DFT results

Compound & Symmetry & Theory & Result \\
\hline
IrFe$_{2}$H & No. 164 & r2SCAN & energy above competing phases 100 meV/atom; states at Fermi level 0.33 per eV per atom \\
Li$_{3}$Zn$_{2}$B$_{3}$O$_{8}$ & No. 8 & r2SCAN & energy above competing phases 38 meV/atom \\
SnCs$_{2}$I$_{2}$Cl$_{2}$ & No. 42 & r2SCAN+rVV10 & energy above competing phases -8 meV/atom \\
IrMgBiNaO$_{6}$ & No. 146 & r2SCAN & energy above competing phases 15 meV/atom \\
MgSO$_{4}$ & No. 141 & HSE06 & energy above competing phases 85 meV/atom \\
NbSbO4F2 & I212121 & r2SCAN & energy above competing phases 20 meV/atom \\
Fe$_{2}$NaF$_{6}$ & No. 3 & r2SCAN+U & energy above competing phases 44 meV/atom \\
LaPbTlSe$_{6}$ & No. 108 & r2SCAN & energy above competing phases 32 meV/atom \\